PBE0-D3(BJ)//ωB97X-D3(BJ) run on gaseous MnCp(CO)(NCMe)⁺, sextet, cation of: (acetonitrile)(carbonyl)(cyclopentadienyl)manganese (remark: a ground state's spin is unsure) finished: ΔEel(sextet → quartet) = 0.22 eV